A two-dimensional crystal of Pt3 S2 Se4 (R3) (1 ML) was studied in LDA (remark: doubtful), where its ionization potential (IP) equals 5.85 eV.
ordered MoSe1.75S0.25 (R3m) was studied in r²SCAN+D3(BJ), where its formation energy per atom equals -0.79 eV per atom.